[rev-vdW-DF2] *Ta(CH₃)Br₄ → *TaBr₄ + *CH₃ on the Al-terminated (110) facet of Al₃Ta (remark: this method puts whole depositions too far uphill): reaction energy at infinite separation of the adsorbed species = -0.94 eV
[LDA] Ca-substituted m-phase Hf₀.₅Zr₀.₅O₂ (P21/c) with a Ca cation fraction of 3.12% and a compensating O-vacancy fraction of 1.56%, coherent with the (111) plane of the polar phase at +1% biaxial strain, in its own most stable orientation, one SQS supercell (Zr₁₆Hf₁₅CaO₆₃) (remark: not checked against measurements): total energy difference with respect to the Pca2_1 ferroelectric film = 27.1 meV per formula unit
[r2SCAN+rVV10] a free-standing (100) film of 8 cation layers cut from tetragonal (P42/nmc) HfO2, indexed on a 3.6 × 3.6 × 5.2 Å cell, with 1 HCl taken up on each face per 37 Å² cell (remark: the same calculation in HSE06 missed its lab check; sensitive to the arrangement of H; the k-mesh can miss a band edge): average bulk-referenced IP of the two surfaces = 8.15 eV
[r2SCAN ΔSCF on r2SCAN+rVV10 geometries] hydrogen-passivated Si₀.₅Ge₀.₅(100)-2×1 surface (one H on each dimer atom), F atom (bonded to Si of the surface; one of 2 alike) of reacted F2 (split into 2 × F (on Si)), adsorbed at a surface density of 0.82 × 10¹⁴ per cm² (remark: one random arrangement of the alloy; other products may be lower): F 1s core-electron binding energy (CEBE) from the adsorbate-free substrate's vacuum level on a scale anchored to one measured line = 690.72 eV